Computed values

monoclinic GaY4PS2 (P2/m)
functional: DFT (r2SCAN)
intensity reflection coefficient at 450 nm: 31 %
intensity reflection coefficient at 550 nm: 33 %
intensity reflection coefficient at 633 nm: 35 %
intensity reflection coefficient at 650 nm: 36 %

Na2Nb2Se3S (P3m1)
functional: DFT (r2SCAN)
minimum niobium–sulfur bond distance d_min: 2.54 Å
minimum niobium–selenium bond distance d_min: 2.62 Å
minimum sodium–sulfur bond distance d_min: 2.82 Å
minimum sodium–selenium bond distance d_min: 2.90 Å

rhombohedral SnCdSbAs (R3m)
functional: r²SCAN+rVV10
C11: 87.0 GPa
C12: 40.4 GPa
C13: 23.5 GPa
C33: 77.4 GPa
C44: 13.1 GPa
C14: -4.9 GPa

rhombohedral SrLiB9O15 (R3c)
functional: hybrid DFT (HSE06)
calculated minimum direct band gap: 7.46 eV
calculated band gap with SOC: 7.46 eV

triclinic C12H34Cl2N4O2P2Pt (P-1)
functional: r²SCAN+rVV10
first-order pressure coefficient of the electronic gap: -150 meV/GPa
calculated derivative of the band gap with respect to ln V: 1.82 eV
calculated derivative of the smallest direct gap with respect to ln V: 1.70 eV
B: 12.1 GPa

triclinic C34H30N2NiO12 (P-1)
functional: r²SCAN+rVV10
shear modulus of elasticity: 11.8 GPa
Young's modulus (Y): 30.4 GPa
lateral contraction ratio ν: 0.29
D_calc: 1.58 g/cm³
B: 19.2 GPa
universal elastic anisotropy index: 6.6

rhombohedral SnPbLi2Br6 (R3)
functional: r²SCAN shifted to the HSE06 gap + SOC
direct absorption onset at α = 1 μm⁻¹: 3.27 eV
calculated absorption threshold measured from the band-gap energy: 0.06 eV
direct absorption onset at α = 10 μm⁻¹: 3.38 eV
589 nm absorption coefficient due to k-conserving transitions: 0.00 per μm
ideal solar cell efficiency for a 0.5 μm thick absorber with direct absorption only: 2.4 %

orthorhombic AgRh2Y6 (Immm)
functional: DFT (r2SCAN)
cell volume per atom: 25.7 Å³/atom

tetragonal C5H4CuO4 (P4_12_12)
functional: r²SCAN+rVV10
asymptotic Curie temperature: -0.15 K

tetragonal SnCrBiO6 (P4_2nm)
functional: r²SCAN+U
electron band mass: 0.32 mₑ

hexagonal SnCu2La (P6_3/mmc)
functional: DFT (r2SCAN)
volume-normalized absorption cross section of a small nanosphere in water (400–700 nm): 15 μm²/μm³
volume-normalized absorption cross section of a small nanosphere in water (700–1350 nm): 7.5 μm²/μm³

trigonal NiBiAtO6 (P-31c)
functional: r²SCAN+U
average Bader volume of Bi: 17.8 Å3
average Bader volume of Ni: 8.7 Å3
average Bader volume of At: 11.6 Å3
average Bader volume of O: 14.0 Å3